MgZn2O3 [R3m], thickness: 300, lifetime: 1 by a device simulation on DFT inputs => photoresponsivity at 222 nm 158 mA/W, log10(current density under solar illumination in nA/cm²) 3.6, EQE(λ = 222 nm) 88 %, longest wavelength at half-maximum response 310 nm